Simulation summary

1. vacancy-ordered double perovskite Rb2TiCl6, (111)-oriented surface, t_film = 17.7 Å: HSEsol calculated E_gap 3.50 eV
2. normal spinel Mg2SnO4: HSE06@PBE calculated E_gap 3.53 eV
3. SnSiO4 (Cmmm), (010)-oriented surface, t_film = 9.8 Å: HSE06@PBE calculated E_gap 2.91 eV
4. TaSn2S3Se3 (Cm), 2D sheet, 1-layer: LDA calculated E_gap 0.00 eV
5. AuInTe2 (P3m1), (11-20)-oriented surface, t_film = 4.5 Å: GGA-PBEsol calculated E_gap 1.44 eV
6. Ge2NPO (Cc): GGA-PBE calculated E_gap 2.17 eV
7. Sb2S2BrI (Pmn2_1): PBE0@PBE calculated E_gap 3.04 eV
8. B3 AlP, (110)-oriented surface, t_film = 7.7 Å: GGA-PBE calculated E_gap 1.37 eV; vs measured: bulk AlP (zincblende, F-43m): band gap = 2.45 eV (298 K, indirect)